DFT results

| Crystal | Symmetry | System | Functional | Binding energy of the lowest direct exciton [eV] | Energy of the lowest bright exciton [eV] | Refractive index at 589 nm with excitons | experimental value |
|---|---|---|---|---|---|---|---|
| trigonal Mg2H2O3 | P-3m1 | -3% [11-20] uniaxial strain | HSE06+BSE | 0.620 | 5.224 | 1.705 | - |
| α-beryllia | - | +2% (10-10) biaxial strain | HSE06+BSE | 0.635 | 8.525 | 1.794 | unstrained BeO (hexagonal, P63mc): refractive index = 1.72 (at 589 nm); unstrained BeO (wurtzite, P63mc): exciton binding energy = 175 meV |